Simulation summary

GaAl₂As₃ (C222) | r2SCAN | lowest optical phonon at the zone centre (negative if imaginary) 85.66 cm⁻¹ | mean lattice thermal conductivity at 300 K 38.06 W/(m K) | mean lattice thermal conductivity at 300 K with a single isotope of each element 38.59 W/(m K)
GaAl₅N₃As₃ (P3m1) | HSE06 | theoretical band gap 0.00 eV
Y₂ScInN₄ (Pmmm) | PBEsol (remark: without LO-TO splitting) | top optical phonon 590 cm⁻¹
Ir₂RhAl₃ (Cmmm), -1% (001) biaxial strain | MACE-MPA-0 (machine-learned potential) | lowest optical phonon at the zone centre (negative if imaginary) 103.9 cm⁻¹